DFT results

formula; space group; case; theory; remark; result
the reaction SiH2I* → SiH2* + I* on Ru/Si-terminated CsCl-type RuSi(110); -; -; harmonic transition-state theory on r2SCAN+rVV10//rev-vdW-DF2; "the same calculation in rev-vdW-DF2 missed its lab check on barriers; no saddle was found on the path"; "log10 of the forward rate constant in s⁻¹ (200 °C) 13.0; log10 of the forward rate constant in s⁻¹ (300 °C) 13.1; log10 of the forward rate constant in s⁻¹ (400 °C) 13.1; log10 of the backward rate constant in s⁻¹ (300 °C, per site at unit coverages) 12.1"
IGZO; P2/m; vacant indium site complexed with an aluminum substitutional on gallium, Ga and Zn ordered in rows, charge -3, on the In site with 6 O at 2.15 to 2.21 Å, atom: Al with 5 O at 1.78 to 2.13 Å, part of the defect; r2SCAN ΔSCF; such values missed their lab check, which had only other elements; "core-level Al 2p binding-energy shift (relative to Al on Ga's site at charge 0) -0.96 eV; initial-state part of the Al 2p shift (relative to Al on Ga's site at charge 0) -0.96 eV; final-state (screening) part of the Al 2p shift (relative to Al on Ga's site at charge 0) 0.00 eV"
zero-bias junction of w-GaN(0001) with Ti-terminated TiC(111) on both sides; -; 8 cation planes thick, rock-salt TiC strained to fit the film, abrupt single-domain model, at the interface that the polarization points toward; r2SCAN+rVV10; "not checked against measurements; the film reconstructed here"; "areal density of contacts from the film's N to the electrode's Ti 34.2 per nm²; shortest length of contacts from the film's N to the electrode's Ti 2.31 Å; mean length of contacts from the film's N to the electrode's Ti 2.32 Å; areal density of contacts from the film's Ga to the electrode's Ti 34.2 per nm²; shortest length of contacts from the film's Ga to the electrode's Ti 3.02 Å; mean length of contacts from the film's Ga to the electrode's Ti 3.03 Å"
bare Mo(110) surface; -; "surface Mo atom (bonded to 10 Mo, and to 2 C of the adsorbate; 0.1 Å above the adsorbate-free surface's top heavy atom) beside reacted PhSH (split into C6H5S (on Mo) and H (on Mo)), coverage 0.89 per nm²"; r2SCAN ΔSCF on r2SCAN+rVV10 geometries; "its lab check passed, but had no case like this; other products may be lower"; "core-level Mo 3d5/2 binding energy (from the Fermi level, calibrated to one measured line) 227.82 eV; core-level Mo 3d5/2 binding-energy shift (relative to the substrate's own line) -0.08 eV; initial-state part of the Mo 3d5/2 shift (relative to the substrate's own line) 0.02 eV; final-state (screening) part of the Mo 3d5/2 shift (relative to the substrate's own line) -0.10 eV"
Si(100)-(2×1), with one Cl on each dimer atom; -; one impact of a neutral 50 eV Ar atom, incident along the normal, aimed at a point 0.1 Å from the highest atom, which is Cl, on a line that passes 0.10 Å from Cl 1.9 Å above the top and 0.67 Å from Si at the top, slab at 0 K, at the moment of the greatest force on the projectile; r2SCAN+rVV10 on r2SCAN geometries; "not checked against measurements; one trajectory, not a mean"; potential energy (relative to the slab at rest and the projectile far away) 26.39 eV
germanium in place of indium plus added hydrogen close to where amorphous Al₂O₃ meets the (001) surface of bixbyite-phase In₂O₃; -; 3.7 Å into the bixbyite In2O3 from interface 1; HISS; "one site in one model; not checked against measurements"; "binding energy (positive if bound) relative to a free H atom (Fermi level at the VBM of bixbyite In2O3) 5.33 eV; binding energy (positive if bound) relative to a free H atom (Fermi level at mid-gap of bixbyite In2O3) 3.56 eV; binding energy (positive if bound) relative to a free H atom (Fermi level at the CBM of bixbyite In2O3) 1.78 eV"
scandium trialuminide; -; open step along [11-2] on the (111) surface, L12 structure, unreconstructed, one layer high, from the vicinal (243) surface with terraces 8.6 Å wide, second lowest-energy edge termination in PBEsol at midway chemical potentials, whose least coordinated atom is Al with 6 neighbours, with 0.33 fewer Sc atoms per period than the crystal and its terraces would have; r2SCAN+rVV10 on rescaled PBEsol geometries; this method missed its lab check; "step formation energy per period (chemical potentials midway between the pure elements' limits) 1618 meV; step formation energy per length (chemical potentials midway between the pure elements' limits) 161.9 meV/Å; step formation energy per period (Al-rich, at pure Al's chemical potential) 1292 meV; step formation energy per period (Sc-rich, at pure Sc's chemical potential) 1943 meV"
AlN(0001), with NH2 on three in four of the top Al atoms and NH3 on the rest, carrying the product of N-H* + Ru(EtCp)2 → N-Ru(EtCp)* + EtCpH; -; H2 adsorbed, 1.00 nm² cell; HSE06-D3(BJ)//r2SCAN+rVV10; "not checked against measurements; the polar slab has an unscreened field; the precursor's own reaction is doubtful; the reference surface relaxed to a lower form"; molecular adsorption energy (negative if bound) -0.09 eV